compound & case & method & remark & total energy minus that of the bulk rutile (P42/mnm) phase [meV per cation] & relative energy of the corresponding bulk phase (bulk rutile, P42/mnm, taken as zero) [meV per cation] \\
\hline
a free-standing (100) film of 6 cation layers cut from brookite (Pbca) TiO2 & indexed on a 9.2 × 5.4 × 5.1 Å cell, in-plane lattice relaxed, with areas as cut, bare & PBEsol on r²SCAN+rVV10 geometries & not checked against measurements; these methods wrongly put other TiO2 phases below rutile & 233.1 & -41.9 \\